Simulation summary

Crystal  Symmetry  Theory  Formation energy [eV per atom]
In₃TbF₆  R3  r²SCAN  -2.8